Within r2SCAN, LaNiGe2 (Cmcm) is found to have an ω_p,min over all directions of 3.24 eV, a plasma frequency maximized over polarization directions of 4.64 eV, a Drude plasma frequency for E ∥ a of 4.54 eV, a b-axis plasma frequency of 3.24 eV, an intraband plasma frequency for c-axis polarisation of 4.64 eV and an rms electron velocity at the Fermi level of 5.36 10⁵ m/s.
ScO2 (C2/m) was studied in Boltzmann equation in r²SCAN, where its fraction of the phonon thermal conductivity carried by interband tunneling at 300 K (r2SCAN BTE) equals 1.03 %, its ratio of the largest to the smallest principal lattice thermal conductivity at 300 K calculated with r2SCAN equals 1.18, its lattice thermal conductivity along the least conductive direction at 300 K (r2SCAN) equals 22.35 W/(m K), its mode-averaged phonon linewidth normalized by frequency at 300 K with the r2SCAN meta-GGA equals 0.8 % and its average κ_L at 300 K (BTE, r2SCAN) equals 24.40 W/(m K).
Within Boltzmann equation in r²SCAN+D4, GeSe (Cmcm) is found to have a fraction of the phonon thermal conductivity carried by interband tunneling at 300 K (r2SCAN BTE) of 1.40 % and a mean fractional phonon linewidth at T = 300 K from r²SCAN Boltzmann transport calculations of 1.66 %.
Within a thermal average over PBEsol's bands (fitted to HSE06's, with spin-orbit coupling), MgCdSi2P4 (I-4) is found to have a valence-band conductivity effective mass based on HSE06 bands of 0.602 m_e.
Within strained cells' levels (r²SCAN, without spin-orbit coupling), Ga2TeSe2 (I41md) is found to have a valence-band deformation potential of 1.4 eV.
Within Boltzmann equation in r²SCAN, with Se's mass set to 127.6, Li2EuSiSe4 (I-42m) (temperature: 300, mass of: Se, mass: 127.6) (remark: without scattering by spins) is found to have an orientation-averaged phonon thermal conductivity at 300 K from the Boltzmann transport equation using r²SCAN and a modified mass for one element of 2.09 W/(m K), a phonon thermal conductivity κ_ph in the highest-κ direction at 300 K, from the Boltzmann equation with r2SCAN and a modified mass for one element of 2.25 W/(m K), a lowest directional κ_L at 300 K (r2SCAN, phonon BTE, mass of one element altered) of 1.77 W/(m K), a r2SCAN-BTE phonon thermal conductivity anisotropy factor (highest/lowest direction) at 300 K after changing the atomic mass of one element of 1.27, an isotopically pure average lattice thermal conductivity at 300 K (r2SCAN, BTE, one element's mass changed) of 2.17 W/(m K) and a κ_ph,a (300 K, r2SCAN BTE, modified mass for one atomic species) of 2.25 W/(m K).
Within r²SCAN+rVV10, the CaLa2Se4 (100) surface (I-42d) (remark: may be polar) is found to have a surface formation energy of 1.07 J m-2.
monoclinic ZnMoO4 was studied in r²SCAN+rVV10, where its volumetric mass density equals 5.79 g/cm3, its signed distance to the hull of all other phases (positive above) equals -60 meV/atom and its cohesive energy E_c equals 5.21 eV/atom. As measured, ZnMoO4 (P-1) has a density of 4.34 g/cm³.
Within r2SCAN, MnFeGa2 (I4/mmm) is found to have an atomic volume of 13.4 A^3/atom.
CaYZn4 (Imm2) was studied in r2SCAN, where its signed spin polarisation of the current (majority +, minority −) equals 0.00 %, its ω_p,min over all directions equals 4.00 eV, its plasma frequency maximized over polarization directions equals 4.81 eV, its ρλ product equals 14.6 10⁻¹⁶ Ω m², its ρλ along the best axis equals 12.6 10⁻¹⁶ Ω m² and its product of bulk resistivity and mean free path along the least favourable axis equals 16.3 10⁻¹⁶ Ω m².
Sc2SbTe (P-6m2) was studied in r2SCAN, where its shear modulus G equals 42 GPa and its elastic modulus equals 105 GPa.
Zn3Te2Se (Cc) was studied in AMSET without the carriers' screening of phonons (r²SCAN's bands fitted to HSE06's, with spin-orbit coupling), where its POP share of the total hole scattering rate at 600 K (pure crystal) equals 95 %, its p-type power factor anisotropy at 600 K (AMSET, best-axis peak over worst-axis value at the same doping) equals 1.3, its doping-optimised p-type AMSET power factor along the most favourable axis at 600 K equals 14.1 μW/(cm K²), its σ (p = 10¹⁹ cm⁻³, 600 K, AMSET) equals 32 S/cm and its μ_p from AMSET at 600 K and 10¹⁹ holes/cm³ equals 20 cm²/Vs.
Within phonons at Γ and the response to a field (r²SCAN+rVV10), BiInS3 (P21/m) (temperature: 600, bands: hse06, carriers: electrons, doping: 19) is found to have a relative permittivity ε_r (static, AMSET input) of 35.0 and an effective polar optical phonon energy of 30 meV.
Within Boltzmann equation in r²SCAN, wurtzstannite Cu2ZnSnS4 is found to have a fraction of the phonon thermal conductivity carried by interband tunneling at 300 K (r2SCAN BTE) of 2.00 %, a κ_L,max/κ_L,min at 300 K (r2SCAN, BTE) of 1.16, a lattice thermal conductivity along the least conductive direction at 300 K (BTE, r2SCAN) of 8.14 W/(m K), a mean fractional phonon linewidth at T = 300 K from r²SCAN Boltzmann transport calculations of 2.00 % and an average κ_L at 300 K (BTE, r2SCAN) of 8.93 W/(m K). Measurements on Cu2ZnSnS4 (I-4) find a thermal conductivity of 4.72 W/(m K) (300 K).
The (110) surface of Ge2AsTe6 (C2/c) was studied in r²SCAN+rVV10, where its surface formation energy equals 0.23 J m-2.
Within r²SCAN+rVV10, Y3BCl3 (I4132) is found to have a net magnetic moment μ of 0.00 Bohr magnetons per atom.
CsFeF3 (C2/c) was studied in r²SCAN+U, where its volumetric mass density equals 5.00 g/cm3 and its signed distance to the hull of all other phases (positive above) equals -18 meV/atom.
Within r2SCAN, the (221) surface of Fe5Ga3 (Cmmm) is found to have a surface formation energy of 1.52 J m-2.
Within phonons at Γ and the response to a field (r²SCAN+rVV10), Sr8P5I (I-4) is found to have a relative permittivity ε_r (static, AMSET input) of 17.2 and an effective polar optical phonon energy of 29 meV.
Within r2SCAN, Nb2Te4O13 (P-1) is found to have a bulk elastic modulus of 44 GPa.
Within Boltzmann equation in r²SCAN, with N's mass set to 92.9, Nb3SiN (Cmcm) (temperature: 300, grain: 20, mass of: N, mass: 92.9) is found to have a mean fractional linewidth ⟨Γ/ω⟩ at T = 300 K from the phonon BTE (r2SCAN, one element assigned a different mass) of 0.47 %, a share of κ_lat due to interband phonon tunnelling at 300 K (r2SCAN, Boltzmann equation, mass substitution on one element) of 0.80 %, a relative weight of four-phonon processes in the scattering of heat-conducting phonons at 300 K after changing the mass of one atomic species (r2SCAN Boltzmann transport) of 4.3 % and a mean free path Λ_50 at which the normalized cumulative κ_lat reaches 0.5 (r²SCAN BTE, one element's mass modified, T = 300 K) of 41.4 nm.
quadruple perovskite SrCu3Sn4O12 (temperature: 300, grain: 20, mass of: Sr, mass: 40.1) was studied in Boltzmann equation in r²SCAN+U, with Sr's mass set to 40.1, where its average phonon linewidth-to-frequency ratio at 300 K from the r2SCAN+U Boltzmann transport equation with the mass of one element modified equals 1.02 % and its four-phonon scattering fraction for heat-carrying phonons at 300 K (BTE, r2SCAN+U, one element's mass changed) equals 4.0 %.
Within HSE06, Y4Ga4O11 (P1) is found to have a computed band gap E_g of 2.74 eV.
Within r2SCAN, the (01-15) surface of CuPt-ordered InGaAs2 (R3m) is found to have a surface formation energy of 0.79 J m-2.
ZnBe3Se4 (P-43m) was studied in an independent-particle absorption spectrum (r²SCAN+rVV10, shifted to HSE06's gap) (remark: 0.49 eV above the gap), where its optical absorption edge taken at α = 1 μm⁻¹ equals 4.03 eV.
Within r²SCAN+rVV10, chalcopyrite CuInTe2 is found to have a volumetric mass density of 6.03 g/cm3, a signed distance to the hull of all other phases (positive above) of -29 meV/atom and a cohesive energy E_c of 3.26 eV/atom. Measurements on CuInTe2 (I-42d) find a density of 6.02 g/cm³ (chalcopyrite) and a cohesive energy of 2.78 eV per atom (mass spectrometry).
Within HSE06, SiO2 (I-42d) is found to have a maximum directional lattice thermal conductivity κ_lat at T = 300 K (BTE with HSE06 force constants) of 8.70 W/(m K).
olivine MgCoSiO4 was studied in r²SCAN+U, where its bulk elastic modulus equals 141 GPa.
fluorite-type PtSn2 was studied in r2SCAN, where its shear modulus G equals 29 GPa and its elastic modulus equals 80 GPa.
Within Kwant, on bands from HSE06 with spin-orbit coupling, K2SnO2 (P-1) is found to have a peak tunnelling current density under forward bias of -4.8 log₁₀ of A/cm², an area-specific tunnel resistance at V = 0 of 2.7 log₁₀ of Ω cm² and a tunnelling current at a reverse bias of 0.3 V of -1.2 log₁₀ of A/cm².
Within r2SCAN, VNiP (Pnma) is found to have a ΔH_f of -0.83 eV/atom.
Within strained cells' levels (r²SCAN, without spin-orbit coupling), Cd3BeS4 (Pmn21) (temperature: 900, bands: hse06, carriers: holes, doping: 19) is found to have a valence-band deformation potential of 1.4 eV.